First-principles data

Y2Si2O7 with an amorphous structure, reaction Si-O + NH3 → Si-NH2 + H-O of one molecule with one Si-O bond, at one 1.64 Å bond picked as typical, with the attacked Si bonded to 4 O, and the leaving O to 2 Si and 1 Y at angles of 101° and 121° to the bond
functional: transition-state theory on r2SCAN+rVV10
remark: not checked against measurements; a learned potential made the glass; other bonds change too; may be several orders of magnitude too high; the search is unsure in glasses with a metal; the highest of 2 saddles; rough, as the saddle's unstable mode wasn't resolved; includes a lasting rearrangement of the glass; no tunnelling or back reaction
log10 of the rate per bond in s⁻¹ (in equilibrium with the gas at 1 bar, 25 °C): -37.5

amorphous LaAlO3, reaction Al-O + NH3 → Al-NH2 + H-O of one molecule with one Al-O bond, at one 1.79 Å bond picked as typical, with the attacked Al bonded to 4 O, and the leaving O to 2 Al and 1 La at angles of 93° and 126° to the bond
functional: transition-state theory on r2SCAN+rVV10
remark: not checked against measurements; a learned potential made the glass; other bonds change too; the search is unsure in glasses with a metal; the attacked bond doesn't fully break; includes a lasting rearrangement of the glass; no tunnelling or back reaction
log10 of the rate per bond in s⁻¹ (in equilibrium with the gas at 1 bar, 400 °C): -11.6
log10 of the rate per bond in s⁻¹ (in equilibrium with the gas at 1 bar, 900 °C): -4.5

hydrogenated amorphous silicon, with 10% H (modelled as H12Si108), reaction Si-Si + H2S → Si-SH + H-Si of one molecule with one Si-Si bond, at one 2.35 Å bond picked for a low transition state, with the attacked Si bonded to 4 Si, and the leaving Si to 4 Si at angles of 99°, 104° and 119° to the bond
functional: transition-state theory on r2SCAN+rVV10
remark: not checked against measurements; a learned potential made the glass; some cells of the glass have a lower form; may be several orders of magnitude too high; the highest of 2 saddles; no tunnelling or back reaction
log10 of the rate per bond in s⁻¹ (in equilibrium with the gas at 1 bar, 25 °C): -1.5

WO3 with an amorphous structure, reaction W-O + H2S → W-SH + H-O of one molecule with one W-O bond, at one 1.94 Å bond picked for a low transition state, with the attacked W bonded to 5 O, and the leaving O to 2 W at an angle of 105° to the bond
functional: transition-state theory on r2SCAN+rVV10
remark: not checked against measurements; a learned potential made the glass; other bonds change too; its cells are open ones, with large voids; the search is unsure in glasses with a metal; the attacked bond doesn't fully break; counted from a lower form of the glass; no tunnelling or back reaction
log10 of the rate per bond in s⁻¹ (in equilibrium with the gas at 1 bar, 400 °C): 6.4
log10 of the rate per bond in s⁻¹ (in equilibrium with the gas at 1 bar, 900 °C): 5.9

GeSe2 with an amorphous structure, reaction Se-Se + CH3OH → Se-OCH3 + H-Se of one molecule with one Se-Se bond, at one 2.38 Å bond picked for a low transition state, with the attacked Se bonded to 1 Ge and 1 Se, and the leaving Se to 1 Ge and 1 Se at an angle of 96° to the bond
functional: transition-state theory on r2SCAN+rVV10
remark: not checked against measurements; a learned potential made the glass; may be several orders of magnitude too high; a higher saddle may lie on the way; counted from a lower form of the glass; no tunnelling or back reaction
log10 of the rate per bond in s⁻¹ (in equilibrium with the gas at 1 bar, 25 °C): -20.1

amorphous CaMgSi2O6, reaction Ca-O + H2 → Ca-H + H-O of one molecule with one Ca-O bond, at one 2.45 Å bond picked for a low product, with the attacked Ca bonded to 5 O, and the leaving O to 1 Si, 1 Mg and 1 Ca at angles of 98° and 137° to the bond
functional: transition-state theory on r2SCAN+rVV10
remark: not checked against measurements; a learned potential made the glass; other bonds change too; may be several orders of magnitude too high; the search is unsure in glasses with a metal; no tunnelling or back reaction
log10 of the rate per bond in s⁻¹ (in equilibrium with the gas at 1 bar, 25 °C): -14.8